Simulation summary

| compound | space group | case | theory | remark | result |
|---|---|---|---|---|---|
| Tl atom dissolved interstitially in amorphous InGaZnO4 | - | charge q = +1, average of all cells | r2SCAN | not checked against measurements; a learned potential made the glass; charge or spin leaves the guest in some cells; a lower path may be missing | barrier to migrate 10 Å from its lowest site 2.62 eV |
| single gas-phase pair of neutral Cr and Mn atoms | - | lowest-energy electronic state found | scalar-relativistic r2SCAN | - | energy of the next electron configuration found above the lowest (0.2 Å apart) 0.17 eV; energy of the next electron configuration found above the lowest (0.4 Å apart) 0.45 eV; energy of the next electron configuration found above the lowest (0.45 Å apart) 0.60 eV; energy of the next electron configuration found above the lowest (0.6 Å apart) 0.90 eV; energy of the next electron configuration found above the lowest (0.7 Å apart) 0.48 eV; energy of the next electron configuration found above the lowest (0.8 Å apart) 0.41 eV |
| OH-terminated α-cristobalite SiO2(101), 4.9 single SiOH/nm² | - | reaction O-Hf(NEtMe)3* + HCOOH → O-Hf(NEtMe)2(O2CH)* + HNEtMe (co-reactant's ligand exchange; following O-H* + Hf(NEtMe)4 → O-Hf(NEtMe)3* + HNEtMe; the grafted Hf is bonded to one O and one OH of the surface), slab model with a 1.63 nm² lateral cell | transition-state theory on rev-vdW-DF2//r2SCAN+rVV10 | r2SCAN+rVV10 missed its lab check on barriers; a higher saddle may lie on the way; a lower path may exist; the saddle may be that of another motion | log10 of the rate constant of crossing the barrier in s⁻¹ (from the adsorbed state, 300 °C) 8.0; log10 of the rate constant of crossing the barrier in s⁻¹ (from the adsorbed state, 400 °C) 8.6 |
| indium(III) nitride | P63mc | non-dissociated basal ⟨a⟩ screw dislocation, Burgers vector 1/3⟨11-20⟩, line along ⟨11-20⟩, core structure: shuffle set, in the middle of a six-membered ring, dipole array with cores 17 Å apart | r2SCAN | not checked against measurements | prelogarithmic elastic factor 0.335 eV/Å; excess volume per unit length 0.0 Å³/Å |
| reaction Si(OH)2(OSiH3)(CH2CH3) + H2O → Si(OH)3(CH2CH3) + SiH3(OH) in aqueous solution | - | un-ionized molecules at 1 M in pure water, without explicit solvation | ωB97M-V/C-PCM//B3LYP-D4 | checked against only a few measurements | Gibbs energy of reaction at 25 °C 7.5 kJ/mol |
| tetragonal Hf0.5Zr0.5O2:Ti (P42/nmc, Ti at 6.25% of cations) | - | epitaxially strained to the (111) plane of the polar phase at +3% biaxial strain, in its own lowest-energy orientation, single Hf15Zr15Ti2O64 SQS | HSE06 on r2SCAN+rVV10 geometries | the same calculation in r2SCAN+rVV10 missed its lab check; the tetragonal cell is distorted, and is tetragonal only on average | energy relative to the polar Pca21 film -2.8 meV per formula unit |
| ruthenium aluminide | Pm-3m | O_i migration, O2 atmosphere at 1 bar, treated as a dilute solid solution with no compound precipitation | r2SCAN+rVV10 + harmonic transition-state theory on rescaled r2SCAN geometries and vibrations | not checked against measurements; beyond the dilute limit, so only a formal value | log10 of the permeability in atoms/(m s) (100 °C) 8.4; log10 of the permeability in atoms/(m s) (400 °C) 12.7; log10 of the permeability in atoms/(m s) (800 °C) 14.8 |
| the gas-phase ion-pair formation e⁻ + SiH2(NEt2)2 → SiH(NEt2)2⁺ + H⁻ + e⁻ | - | - | PBE0-D3(BJ)//ωB97X-D3(BJ) | not checked against measurements | thermochemical threshold energy at 0 K 8.41 eV |